[RPBE on rescaled r²SCAN geometries] molybdenum silicide (Mo3Si) in Pm-3n, #223, Br_i diffusion (remark: not checked against measurements; the small cell strains the interstitial, raising its energy; the small cell strains the saddle, raising its energy): migration energy for three-dimensional diffusion excluding zero-point energy = 0.11 eV, 3D diffusion barrier with r2SCAN zero-point correction = 0.10 eV
[RPBE on rescaled r²SCAN geometries] niobium carbide (NbC) in Fm-3m, #225, N_i diffusion (remark: not checked against measurements; the barrier differs much at the rougher settings that chose the path): migration energy for three-dimensional diffusion excluding zero-point energy = 1.02 eV, 3D diffusion barrier with r2SCAN zero-point correction = 1.00 eV
[r²SCAN+rVV10 on rescaled r²SCAN geometries] tantalum silicide (TaSi2) in P6222, #180, B_i diffusion (remark: not checked against measurements): migration energy for three-dimensional diffusion excluding zero-point energy = 2.20 eV, 3D diffusion barrier with r2SCAN zero-point correction = 2.18 eV